(100)-oriented Si0.5Ge0.5 with a 2×1 surface whose dimer atoms each carry one H, etch step (*Ge)2(*GeH)Si(OH) + H2O(g) + H2O(g) → (*Ge)(*GeH)Si(OH)2 + *GeH + H2O(g) (H2O breaking the Si-Ge back bond, with a second H2O as the proton's relay), reacting Si: initial d(Si-O) = 1.66 Å, d(Si-Ge) = 2.39, 2.39, 2.46 Å, 2.39 Å bond broken, 1.22 nm² supercell
functional: r2SCAN+rVV10
remark: its k-points omit Γ, so the gap may be too wide; one random arrangement of the alloy
pre-reaction highest occupied energy level of the slab with respect to vacuum: -4.91 eV
vacuum-aligned LUMO level of the starting slab: -3.27 eV
slab HOMO energy vs. vacuum after reaction, with any gas-phase product removed: -4.94 eV

amorphous Al2O3 surface with an OH density of 7.2 nm⁻², inhibitor layer of trimethoxy(phenyl)silane (bound by SiPh(OMe)3 + H* → SiC8H11O2* + CH4O), lateral cell area 1.11 nm², 0.9 molecules per square nanometre
functional: r2SCAN+rVV10
remark: one patch of a glass that a learned potential made; sensitive to the site; the slab has a lower form
HOMO level of the slab relative to vacuum: -6.71 eV
lowest unoccupied level of the slab relative to vacuum: -2.11 eV

Si(100)-(2×1), with one H on each dimer atom, etch step (*Si)SiBr3 + HBr(g) → *SiH + SiBr4(g) (HBr breaking the last Si-Si back bond; once the site has reacted with 2 HBr), 1.18 nm² cell
functional: r2SCAN+rVV10
remark: its k-points omit Γ, so the gap may be too wide; may include the relief of strain in an etched pit
slab HOMO energy vs. vacuum after reaction, with any gas-phase product removed: -5.28 eV
slab LUMO energy vs. vacuum after reaction, with any gas-phase product removed: -3.44 eV

(111)-oriented bixbyite-phase In2O3 with HCl adsorbed on its previously bare surface at an areal density of 0.6 nm⁻², cell area 1.78 nm²
functional: HSE06//r2SCAN+rVV10
slab VBM vs. vacuum: -7.17 eV
LUMO energy of the slab with respect to the vacuum level: -4.76 eV

α-cristobalite SiO2(101) with 4.9 single silanols per nm², after replacing 0.6 OH per nm² by Cl, 1.63 nm² cell
functional: HSE06//r2SCAN+rVV10
slab VBM vs. vacuum: -9.16 eV
LUMO energy of the slab with respect to the vacuum level: -1.42 eV

β-Si3N4(0001) with 6.0 OH and 6.0 NH per nm², full inhibitor layer of bis(dimethylamino)dimethylsilane (bound by SiMe2(NMe2)2 + H* → SiC4H12N* + C2H7N), 1.50 nm² cell, 2.0 molecules per nm²
functional: r2SCAN+rVV10
remark: one edge is a state of the slab's back; the slab has a lower form
HOMO level of the slab relative to vacuum: -5.11 eV
lowest unoccupied level of the slab relative to vacuum: -0.45 eV

hydroxylated monoclinic HfO2(-111) with 2.3 × 10¹⁴ terminal and 2.3 × 10¹⁴ bridging OH cm⁻², after adsorbing 4.6 × 10¹⁴ HF cm⁻², cell area 1.31 nm²
functional: r2SCAN+rVV10
remark: a rebuilt layer, which a real surface needn't reach
slab VBM vs. vacuum: -6.51 eV
LUMO energy of the slab with respect to the vacuum level: -1.64 eV

OH- and H-covered (10-10) face of GaN (one OH on each topmost gallium, one H on each topmost nitrogen), etch step *Ga + *OH + HCl(g) + H2O(g) → *Ga-Cl + H2O(g) + H2O(g) (HCl turning OH into H2O, with H2O as the proton's relay), in-plane cell area of 0.99 nm²
functional: r2SCAN+rVV10
pre-reaction highest occupied energy level of the slab with respect to vacuum: -6.52 eV
vacuum-aligned LUMO level of the starting slab: -3.64 eV
outward dipole moment of the cell at the TS relative to the unreacted surface: 0.28 e Å

fluorinated wurtzite ZnO(0001), with 5.6 bridging F per nm², etch step *ZnF2 + HCl(g) → *ZnF2-Cl + H (on 1 F) (HCl splitting its H-Cl bond), 1.08 nm² cell
functional: r2SCAN+rVV10
remark: the polar slab has an unscreened field
pre-reaction highest occupied energy level of the slab with respect to vacuum: -6.82 eV
vacuum-aligned LUMO level of the starting slab: -5.23 eV

germanium (100) surface in the 2×1 reconstruction with one hydrogen atom at each end of every dimer, etch step (*Ge)2(*GeH)GeH + H(g) → (*Ge)2GeH2 + *GeH• (H• breaking the Ge-Ge dimer bond), in-plane cell area of 1.28 nm²
functional: r2SCAN+rVV10
remark: its k-points omit Γ, so the gap may be too wide
pre-reaction highest occupied energy level of the slab with respect to vacuum: -4.92 eV
vacuum-aligned LUMO level of the starting slab: -3.54 eV

amorphous HfF4, cell area 1.39 nm²
functional: r2SCAN+rVV10
remark: one site of one small amorphous model
slab VBM vs. vacuum: -10.42 eV
LUMO energy of the slab with respect to the vacuum level: -3.90 eV

(110) facet of ZnF2, cell area 1.65 nm²
functional: r2SCAN+rVV10
slab VBM vs. vacuum: -8.34 eV
LUMO energy of the slab with respect to the vacuum level: -4.55 eV

CoCl2(10-14) with one added CoCl2 unit, cell area 1.49 nm²
functional: HSE06-D3(BJ)//r2SCAN+rVV10
slab VBM vs. vacuum: -7.76 eV
LUMO energy of the slab with respect to the vacuum level: -4.35 eV

amorphous Ta2O5 surface with an OH density of 4.7 nm⁻², full inhibitor layer of (dimethylamino)trimethylsilane (bound by SiMe3(NMe2) + H* → SiC3H9* + C2H7N), lateral cell area 1.27 nm², 3.9 molecules per square nanometre
functional: r2SCAN+rVV10
remark: one patch of a glass that a learned potential made; the slab has a lower form
HOMO level of the slab relative to vacuum: -6.34 eV
lowest unoccupied level of the slab relative to vacuum: -2.58 eV

clean rutile SnO2(110) surface, etch step CHF3(g) → CF2 (near the surface, with no covalent bond to it) + F (on 1 Sn) + H (on 1 O) (CHF3 breaking its C-F bond), in-plane cell area of 1.29 nm²
functional: r2SCAN+rVV10
remark: sensitive to the slab's thickness
pre-reaction highest occupied energy level of the slab with respect to vacuum: -7.83 eV
vacuum-aligned LUMO level of the starting slab: -6.43 eV
outward dipole moment of the cell at the TS relative to the unreacted surface: 0.25 e Å

sixfold-coordinated site on GaF3(01-12), cell area 2.01 nm²
functional: r2SCAN+rVV10
slab VBM vs. vacuum: -10.25 eV
LUMO energy of the slab with respect to the vacuum level: -5.76 eV